| crystal | case | functional | d_min(Ag–Namine) [Å] | longest bond length from Ag to the ligand's amine N [Å] | Ag–O_OH distance [Å] |
|---|---|---|---|---|---|
| aqueous [Ag(C2H8N2)(OH)] | distorted T-shaped, singlet, ligand bound by 2 amine N; ligand, in any protonation state: ethylenediamine | B3LYP-D4/C-PCM with no outer waters | 2.197 | 2.678 | 2.113 |